DFT results

formula, space group, system, theory, remark, result
Pd₂AuTe₆(10-10) surface, #162, film thickness 12.3 Å, GGA-PBEsol, -, N(E) within ~0.2 eV of E_F 0.516 states/eV per atom
La₄Pd₂Ag₅(100) surface, #10, film thickness 14.8 Å, r²SCAN+SOC, -, N(E) within ~0.2 eV of E_F 0.774 states/eV per atom
Pd₂AsSe(001) surface, #14, film thickness 11.4 Å, TM, -, N(E) within ~0.2 eV of E_F 0.472 states/eV per atom
C14 HfFe2, P63/mmc, "(10-10) surface, 8.4 Å film", r²SCAN, -, N(E) within ~0.2 eV of E_F 0.752 states/eV per atom; near-E_F spin polarization -29.25 %; maximum site-projected spin moment 2.985 Bohr magnetons
Y₃RuIn₃Ge₂(10-10) surface, #189, film thickness 6.3 Å, LDA, -, N(E) within ~0.2 eV of E_F 0.629 states/eV per atom
bcc Na, -, -, mBEEF, -, N(E) within ~0.2 eV of E_F 0.459 states/eV per atom; average v_F 10.88 10⁵ m/s
VPdS₂(11-20) surface, #187, film thickness 6.1 Å, GGA-PBEsol, -, N(E) within ~0.2 eV of E_F 0.650 states/eV per atom
V₃W₂Mo₃(010) surface, #71, film thickness 10.9 Å, GGA-PBEsol, -, N(E) within ~0.2 eV of E_F 0.731 states/eV per atom
CaAuGa, C2/m, -, r²SCAN+SOC, -, N(E) within ~0.2 eV of E_F 0.438 states/eV per atom
MgYPdAu(110) surface, #216, film thickness 7.2 Å, r²SCAN+SOC, -, N(E) within ~0.2 eV of E_F 0.593 states/eV per atom
AgTeSe4, P2/c, "(010) surface, 7.9 Å film", HISS, -, N(E) within ~0.2 eV of E_F 0.270 states/eV per atom
TaW5Mo4, P4/mmm, -, BEEF-vdW, doubtful, N(E) within ~0.2 eV of E_F 0.560 states/eV per atom
LaRuSi₂, #11, -, vdW-DF2, -, N(E) within ~0.2 eV of E_F 0.430 states/eV per atom
SrRh₂Al₂, #129, -, GGA-PBEsol, -, N(E) within ~0.2 eV of E_F 0.445 states/eV per atom; VRH shear modulus G 36.14 GPa; Hill-averaged Young's modulus 97.00 GPa; C11 158.2 GPa; C12 61.09 GPa; C13 86.61 GPa
TaPdTe₅, #63, "two-dimensional crystal, 2-layer stack", TASK, -, N(E) within ~0.2 eV of E_F 0.264 states/eV per atom
CoGaGe(100) surface, #129, film thickness 11.8 Å, LDA, -, N(E) within ~0.2 eV of E_F 0.465 states/eV per atom; maximum site-projected spin moment 0.000 Bohr magnetons; near-E_F spin polarization 7.80 %
Fe3Co3Ni, I4mm, "(110) surface, 6.9 Å film", r²SCAN, -, N(E) within ~0.2 eV of E_F 0.782 states/eV per atom; near-E_F spin polarization -63.35 %; maximum site-projected spin moment 3.219 Bohr magnetons
PdNi₂Sn₄(001) surface, #12, film thickness 10.1 Å, HSE, -, N(E) within ~0.2 eV of E_F 0.419 states/eV per atom
Ti₃FeN(110) surface, #63, film thickness 11.4 Å, optPBE-vdW, -, N(E) within ~0.2 eV of E_F 0.810 states/eV per atom
V₂MoO₆(001) surface, #136, film thickness 4.1 Å, GGA-PBEsol, -, N(E) within ~0.2 eV of E_F 0.655 states/eV per atom
VTe₃, #11, "two-dimensional crystal, 2-layer stack", vdW-DF-C09, -, N(E) within ~0.2 eV of E_F 0.620 states/eV per atom; near-E_F spin polarization 31.73 %; maximum site-projected spin moment 0.719 Bohr magnetons
In₈Al, -, "film, in (100) orientation,, ca. 10 Å thick, outermost indium exchanged for gallium", r²SCAN, -, N(E) within ~0.2 eV of E_F 0.422 states/eV per atom
SrZn₂InGa(100) surface, #107, film thickness 4.4 Å, HSE12s, -, N(E) within ~0.2 eV of E_F 0.530 states/eV per atom
Fe₄Al₃Si(110) surface, #123, film thickness 6.0 Å, GGA-PBEsol, -, N(E) within ~0.2 eV of E_F 1.187 states/eV per atom; near-E_F spin polarization -60.44 %; maximum site-projected spin moment 1.798 Bohr magnetons